Computed values

Crystal & Case & Method & Remark & Cu–H bond length [Å] & Shortest Cu–Cu bond [Å] & Longest Cu-Cu bond distance [Å] & Bond length between surface Cu and adsorbate Si [Å] \\
\hline
uncovered (111) face of copper & surface Cu atom (bonded to H and 9 Cu, and to Si of the adsorbate; 0.1 Å above the adsorbate-free surface's top heavy atom) beside reacted SiH3Cl (split into ClH2Si (on Cu) and H (on Cu)), coverage 1.14 per nm² & r2SCAN+rVV10 & other products may be lower & 1.71 & 2.49 & 2.60 & 2.37 \\